{"compound": "Hf5TiMo2N8", "space_group": "P2/m, No. 10", "method": "DFT-PBEsol", "remark": "doubtful: the cell and its end members may not have kept one structure", "energy of mixing from Ti3MoN4 and Hf3MoN4 in the R-3m structure [meV/atom]": 4.020}
{"compound": "Sr2FeO3", "space_group": "Immm, No. 71", "system": "point defect Kr_{i}[0], 30-site supercell", "method": "B3LYP", "remark": "doubtful: the cells may be in different spin or electronic states, so their differences needn't come from the stated change", "calculated widest gap near the Fermi level [eV]": 1.772, "calculated gap between filled and empty levels [eV]": 1.772, "net spin moment of the cell [μB]": 18}
{"compound": "NiGaF6", "space_group": "R-3", "system": "(10-10) surface, 7.1 Å film", "method": "DFT-PBEsol", "calculated band gap [eV]": 0.18}
{"compound": "Ca2Al2Se5", "space_group": "P-3m1", "system": "neutral Se interstitial, 36-atom cell, from the pure elements", "method": "GAM", "remark": "doubtful: it includes the strain energy of another functional's geometry", "formation energy [eV]": 1.91}
{"compound": "Sn3PtS6Te2", "space_group": "Cm, No. 8", "system": "point defect Vac_{S}[0] (site 1 of 4), 24-atom cell, μ_i = μ_i(pure element)", "method": "DFT (LDA)", "remark": "doubtful: it includes the strain energy of another functional's geometry", "formation energy [eV]": 2.03}
{"compound": "LaRhSi2(010) slab", "space_group": "P21/m, No. 11", "system": "8.2 Å slab", "method": "PET-OMat-S (machine-learned potential)", "surface energy [J/m2]": 1.11}
{"compound": "Sc6Ru4CuAu", "space_group": "I4/mmm", "method": "DFT-PBEsol", "volume [Å³/atom]": 16.5}
{"compound": "TiRh3", "space_group": "Pm-3m", "system": "In substituting for Ti, 1 in 8", "method": "optPBE-vdW", "substitution energy [eV]": 2.03}
{"compound": "Cd2HgS2Se", "space_group": "Cmc21", "system": "(100) surface, 12.6 Å film", "method": "DFT-HSE06", "mean distance to the nearest neighbour [Å]": 2.518, "distance between the film's outermost nuclei [Å]": 10.91, "shortest distance between two atoms [Å]": 2.454}
{"compound": "CsRh2As2", "space_group": "I4/mmm, No. 139", "method": "DFT-r2SCAN", "lattice constant a [Å]": 4.018, "lattice constant c [Å]": 14.89, "density [g/cm³]": 6.748, "mean distance to the nearest neighbour [Å]": 2.680, "shortest distance between two atoms [Å]": 2.426}
{"compound": "MgZnGa4O8", "space_group": "C2/m", "system": "Cd substituting for Ga (4-fold site), 1 in 8", "method": "r2SCAN+D4", "net spin moment of the cell [μB]": 1, "largest spin moment on one atom [μB]": 0.256}
{"compound": "CoNi", "system": "(001) film, film thickness ca. 8 Å, Miller–Bravais indices {10-11} in the hexagonal parent, Ir substitution at the outermost Co positions", "method": "DFT-r2SCAN", "density of states within about 0.2 eV of the Fermi level [states/eV per atom]": 0.982, "spin polarisation near the Fermi level [%]": -67.68, "largest spin moment on one atom [μB]": 1.995}